{"formula": "unmodified rhenium (0001)", "case": "ordered monolayer of the amine C6H7N (R-NH2 → RNH2*, R = phenyl), molecular coverage 4.36 nm⁻², 2 per periodic cell", "xc": "r2SCAN+rVV10 on rev-vdW-DF2 geometries", "remark": "this kind of calculation missed its lab check; such changes were mostly too negative; not every molecule is bonded to the surface", "work function shift relative to the uncoated surface [eV]": -1.88}
{"formula": "bare Al(111)", "case": "ordered monolayer of the carboxylic acid C11H5F17O2 (R-COOH → RCOO* + ½ H2, R = 1H,1H,2H,2H-perfluorodecyl), 2.9 molecules per nm², 1 per cell", "xc": "BEEF-vdW on rev-vdW-DF2 geometries", "remark": "this kind of calculation missed its lab check; such changes were mostly too negative; a thicker slab binds a little more weakly", "work function shift relative to the uncoated surface [eV]": 0.37}
{"formula": "clean α-Al2O3(1-102) surface", "case": "ordered monolayer of the sulfonic acid C6H6O3S (R-SO3H → RSO3* + H*, R = phenyl, H* on a surface anion), molecular coverage 4.11 nm⁻², 2 per periodic cell", "xc": "BEEF-vdW on rev-vdW-DF2 geometries", "remark": "this kind of calculation missed its lab check; such changes were mostly too negative", "vacuum level shift ΔE_vac on coating, excluding band bending [eV]": -1.80}
{"formula": "clean rutile TiO2 (110) surface", "case": "ordered monolayer of the carboxylic acid C9H18O2 (R-COOH → RCOO* + H*, R = octyl, H* on a surface anion), molecular coverage 5.23 nm⁻², 2 per periodic cell", "xc": "BEEF-vdW on rev-vdW-DF2 geometries", "remark": "this kind of calculation missed its lab check; sensitive to the slab's thickness; such changes were mostly too negative; not every molecule is bonded to the surface; protons moved, so the layer isn't quite the equation's product", "vacuum level shift ΔE_vac on coating, excluding band bending [eV]": -1.92}
{"formula": "unmodified silver (111)", "case": "ordered monolayer of the sulfonic acid C12H26O3S (R-SO3H → RSO3* + ½ H2, R = dodecyl), molecular coverage 4.63 nm⁻², 1 per periodic cell", "xc": "BEEF-vdW on rev-vdW-DF2 geometries", "remark": "this kind of calculation missed its lab check; such changes were mostly too negative", "work function shift relative to the uncoated surface [eV]": -0.87}
{"formula": "clean NiAl(110) surface", "case": "ordered monolayer of the thiol C12H10S (R-SH → RS* + ½ H2, R = biphenyl-4-yl), molecular coverage 3.46 nm⁻², 2 per periodic cell", "xc": "rev-vdW-DF2", "remark": "this kind of calculation missed its lab check; such changes were mostly too negative", "work function shift relative to the uncoated surface [eV]": -1.20}
{"formula": "unmodified nickel (111)", "case": "ordered monolayer of the carboxylic acid C12H24O3 (R-COOH → RCOO* + ½ H2, R = 11-hydroxyundecyl), molecular coverage 5.5 nm⁻², 2 per periodic cell", "xc": "BEEF-vdW on rev-vdW-DF2 geometries", "remark": "this kind of calculation missed its lab check; such changes were mostly too negative", "work function shift relative to the uncoated surface [eV]": -1.46}
{"formula": "bare rutile GeO2(110)", "case": "ordered monolayer of the sulfonic acid C18H38O3S (R-SO3H → RSO3* + H*, R = octadecyl, H* on a surface anion), 2.8 molecules per nm², 1 per cell", "xc": "rev-vdW-DF2", "remark": "this kind of calculation missed its lab check; sensitive to the slab's thickness; such changes were mostly too negative", "vacuum level shift ΔE_vac on coating, excluding band bending [eV]": -1.91}
{"formula": "bare CoSi2(111), ending in a Si-Co-Si trilayer", "case": "ordered monolayer of the carboxylic acid C11H5F17O2 (R-COOH → RCOO* + ½ H2, R = 1H,1H,2H,2H-perfluorodecyl), molecular coverage 3.28 nm⁻², 2 per periodic cell", "xc": "BEEF-vdW on rev-vdW-DF2 geometries", "remark": "this kind of calculation missed its lab check; such changes were mostly too negative", "work function shift relative to the uncoated surface [eV]": -0.28}
{"formula": "unmodified iridium (111)", "case": "ordered monolayer of the thiol C6HF5S (R-SH → RS* + ½ H2, R = pentafluorophenyl), molecular coverage 3.14 nm⁻², 2 per periodic cell", "xc": "optB88-vdW on rev-vdW-DF2 geometries", "remark": "this kind of calculation missed its lab check; such changes were mostly too negative; noisy by about 0.05 eV; a ring has leant over, and binds through its carbons", "work function shift relative to the uncoated surface [eV]": -0.33}
{"formula": "bare hexagonal La2O3(0001)", "case": "ordered monolayer of the thiol C4H10S (R-SH → RS* + H*, R = butyl, H* on a surface anion), 4.99 molecules per nm², 2 per cell", "xc": "optB88-vdW on rev-vdW-DF2 geometries", "remark": "this kind of calculation missed its lab check; such changes were mostly too negative; includes a rearrangement of the surface", "vacuum level shift ΔE_vac on coating, excluding band bending [eV]": -0.04}
{"formula": "clean AlN(10-10) surface", "case": "ordered monolayer of the carboxylic acid C13H23F3O2 (R-COOH → RCOO* + H*, R = 12,12,12-trifluorododecyl, H* on a surface anion), molecular coverage 2.59 nm⁻², 2 per periodic cell", "xc": "rev-vdW-DF2", "remark": "this kind of calculation missed its lab check; such changes were mostly too negative", "vacuum level shift ΔE_vac on coating, excluding band bending [eV]": -1.06}
{"formula": "unmodified rhodium (111)", "case": "ordered monolayer of the amine C6H7N (R-NH2 → RNH2*, R = phenyl), molecular coverage 3.22 nm⁻², 1 per periodic cell", "xc": "BEEF-vdW on rev-vdW-DF2 geometries", "remark": "this kind of calculation missed its lab check; such changes were mostly too negative", "work function shift relative to the uncoated surface [eV]": -2.03}
{"formula": "clean GaN(10-10) surface", "case": "ordered monolayer of the carboxylic acid C19H38O2 (R-COOH → RCOO* + H*, R = octadecyl, H* on a surface anion), molecular coverage 3.04 nm⁻², 1 per periodic cell", "xc": "optB88-vdW on rev-vdW-DF2 geometries", "remark": "this kind of calculation missed its lab check; such changes were mostly too negative", "vacuum level shift ΔE_vac on coating, excluding band bending [eV]": -1.28}
{"formula": "clean rutile SnO2 (110) surface", "case": "ordered monolayer of the sulfonic acid C6H6O3S (R-SO3H → RSO3* + H*, R = phenyl, H* on a surface anion), molecular coverage 3.11 nm⁻², 2 per periodic cell", "xc": "r2SCAN+rVV10 on rev-vdW-DF2 geometries", "remark": "this kind of calculation missed its lab check; sensitive to the slab's thickness; such changes were mostly too negative", "vacuum level shift ΔE_vac on coating, excluding band bending [eV]": -1.64}
{"formula": "bare wurtzite ZnO(10-10)", "case": "ordered monolayer of the phosphonic acid C11H26NO3P (R-PO(OH)2 → RPO3H* + H*, R = 11-aminoundecyl, H* on a surface anion), 3.98 molecules per nm², 2 per cell", "xc": "BEEF-vdW on rev-vdW-DF2 geometries", "remark": "this kind of calculation missed its lab check; such changes were mostly too negative; a proton has passed between the heads, so the equation gives their average form", "vacuum level shift ΔE_vac on coating, excluding band bending [eV]": -0.71}
{"formula": "clean TiC(100) surface", "case": "ordered monolayer of the carboxylic acid C13H26O2 (R-COOH → RCOO* + ½ H2, R = dodecyl), molecular coverage 4.29 nm⁻², 2 per periodic cell", "xc": "rev-vdW-DF2", "remark": "this kind of calculation missed its lab check; such changes were mostly too negative", "work function shift relative to the uncoated surface [eV]": -0.50}
{"formula": "tetragonal W2N of β-Mo2N type, bare (001) surface", "case": "ordered monolayer of the amine C12H27N (R-NH2 → RNH2*, R = dodecyl), molecular coverage 5.46 nm⁻², 1 per periodic cell", "xc": "r2SCAN+rVV10 on rev-vdW-DF2 geometries", "remark": "this kind of calculation missed its lab check; such changes were mostly too negative", "work function shift relative to the uncoated surface [eV]": -2.54}
{"formula": "clean TiN(100) surface", "case": "ordered monolayer of the phosphonic acid C11H23O3P (R-PO(OH)2 → RPO3H* + ½ H2, R = undec-10-enyl), molecular coverage 4.48 nm⁻², 2 per periodic cell", "xc": "optB88-vdW on rev-vdW-DF2 geometries", "remark": "this kind of calculation missed its lab check; such changes were mostly too negative; noisy by about 0.05 eV", "work function shift relative to the uncoated surface [eV]": 0.74}
{"formula": "bare Mo(110)", "case": "ordered monolayer of the sulfonic acid C10H5F17O3S (R-SO3H → RSO3* + ½ H2, R = 1H,1H,2H,2H-perfluorodecyl), 2.86 molecules per nm², 1 per cell", "xc": "r2SCAN+rVV10 on rev-vdW-DF2 geometries", "remark": "this kind of calculation missed its lab check; such changes were mostly too negative", "work function shift relative to the uncoated surface [eV]": -1.68}
{"formula": "unpassivated (010) face of β-Ga2O3", "case": "ordered monolayer of the thiol C18H38S (R-SH → RS* + H*, R = octadecyl, H* on a surface anion), molecular coverage 2.91 nm⁻², 2 per periodic cell", "xc": "rev-vdW-DF2", "remark": "this kind of calculation missed its lab check; such changes were mostly too negative", "vacuum level shift ΔE_vac on coating, excluding band bending [eV]": -1.07}
{"formula": "ZrO2(001) (monoclinic, clean surface)", "case": "ordered monolayer of the thiol C4H10S (R-SH → RS* + H*, R = butyl, H* on a surface anion), molecular coverage 2.48 nm⁻², 2 per periodic cell", "xc": "BEEF-vdW on rev-vdW-DF2 geometries", "remark": "this kind of calculation missed its lab check; such changes were mostly too negative; the surface may rebuild to a lower form", "vacuum level shift ΔE_vac on coating, excluding band bending [eV]": -0.67}
{"formula": "bare Au(111)", "case": "ordered monolayer of the phosphonic acid C12H24F3O3P (R-PO(OH)2 → RPO3H* + ½ H2, R = 12,12,12-trifluorododecyl), 4.58 molecules per nm², 1 per cell", "xc": "rev-vdW-DF2", "remark": "this kind of calculation missed its lab check; such changes were mostly too negative; without the herringbone reconstruction", "work function shift relative to the uncoated surface [eV]": 0.30}
{"formula": "bare Ta(110)", "case": "ordered monolayer of the phosphonic acid C6H6F9O3P (R-PO(OH)2 → RPO3H* + ½ H2, R = 1H,1H,2H,2H-perfluorohexyl), 2.61 molecules per nm², 1 per cell", "xc": "BEEF-vdW on rev-vdW-DF2 geometries", "remark": "this kind of calculation missed its lab check; such changes were mostly too negative", "work function shift relative to the uncoated surface [eV]": -0.86}